Computed values

hexagonal ruthenium metal (space group P6_3/mmc), pair of substitutional Al and P atoms on the Ru sublattice, 96-site supercell, pair separation 4.61 Å, lattice-site separation 4.69 Å, 2 common host neighbors
functional: PBEsol on rescaled r2SCAN geometries
remark: the same calculation in r2SCAN missed its lab check on indium's pairs in Cu and Ag; the interaction reaches far, so further shells and periodic images may matter
binding energy (positive if they attract): 0.051 eV